Simulation summary

Crystal	Symmetry	Method	Result
Ca6AuGa5	Cmmm	DFT-r2SCAN	density of electronic states at ε$_F$ 0.49 per eV per atom
monoclinic Na$_2$MgHfS$_4$	P2/m, monoclinic	DFT-r2SCAN	Hf NQCC (absolute value) 1119 MHz; frequency of the uppermost Hf NQR line 239 MHz